Computed values

CCH2CH2CO adsorbate on Ru(0001) / rev-vdW-DF2 / shortest C–Ru bond length between adsorbate and surface 2.00 Å / shortest O–Ru bond length between adsorbate and surface 2.13 Å / maximum C-C bond length within the adsorbate 1.53 Å / C–H bond distance in the adsorbate 1.10 Å / C–O bond distance in the adsorbate 1.27 Å